Computed values

With ωB97M-V/SMD//B3LYP-D4 with no outer waters, we obtain for aqueous [TeOF3(OH)]²⁻ (square pyramidal, singlet) a lowest Wiberg bond order from Te to F of 0.29, a highest Wiberg bond order from Te to F of 0.35, a Wiberg bond order from Te to oxo of 1.08 and a Wiberg bond order from Te to hydroxide of 0.55.